* underdense amorphous InGaZnO<sub>4</sub> of density 5.53 g/cm³, O atom (of a hydroxyl; neighbours Zn at 2.02 Å (which has 4 O), Zn at 2.06 Å (4 O), Zn at 2.10 Å (4 O); H at 0.972 Å; 0.97 Å from the defect) at interstitial H (charge -1; as a hydroxyl; nearest metals Zn at 2.4 Å, Zn at 2.5 Å, Zn at 2.6 Å, In at 3.3 Å and Ga at 3.4 Å): HSE06 ΔSCF on r²SCAN geometries (remark: a learned potential made the glass; it may ionize in a larger cell; metals trap two of the electrons, and in HSE06 such forms are almost never as stable as charge +1; includes a lasting rearrangement of the glass; without the cell's charged background, about 0.2 eV higher per unit of positive charge) core-level O 1s binding-energy shift (relative to its element's mean in the defect-free film) 2.47 eV